Computed values

Ge8SiC7 (P3m1), at 0.5 GPa by r2SCAN+rVV10 => lattice constant a 2.916 Å, lattice constant c 29.35 Å, density 5.324 g/cm³, mean distance to the nearest neighbour 1.890 Å, shortest distance from Si to its first shell of neighbours 1.831 Å, longest distance from Si to its first shell of neighbours 1.831 Å
Fe5Pt3 (I-4m2), at 1.5 GPa by PBEsol => volume 12.8 Å³ per atom
ordered W0.5Mo0.5Se2 (Amm2) by mBEEF (remark: doubtful: it includes the strain energy of another functional's geometry) => energy of formation -0.53 eV per atom
LaAuIn5 (P4/mmm) by BEEF-vdW => volume 27.2 Å³ per atom
PdTe2Br6 (P-1) by HSE06+D3 (remark: doubtful: it relaxed to a cell whose proportions differ from the given one's by over 8%) => volume 35.8 Å³ per atom
Sc3Ga2Al2N7 (R3m), uniaxially strained by +2.4% along [11-20] by r2SCAN => hole mass (harmonic mean over directions) 0.556 m_e, energy relative to the unstrained cell 6.471 meV/atom, uniaxial stress, positive in tension 8.506 GPa
InAl5As4P2 (P3m1), at 6 GPa by GLLB-SC => theoretical smallest direct gap 3.039 eV
In5GaAs3Sb3 (Pmm2) by PET-OMat-S (machine-learned potential) => volume 31.9 Å³ per atom
phosphorus(V) oxide (C2/c) by PBEsol => energy of formation -1.94 eV per atom [experiment: P2O5 (phase not stated): formation enthalpy = -1506 kJ/mol (298 K)]
Pb2HgSSe2 (I4mm) by PBEsol => energy of formation -0.36 eV per atom
Cs3Ag2I (P4/mmm), -1.5% uniaxial strain along [100] by r2SCAN => energy relative to the unstrained cell 0.562 meV/atom, uniaxial stress, positive in tension -0.232 GPa
InGa4AlN6 (P3), uniaxially strained by -0.5% along [0001] by PBEsol => median energy of the optical transitions 7.122 eV, energy relative to the unstrained cell 0.307 meV/atom, uniaxial stress, positive in tension -1.534 GPa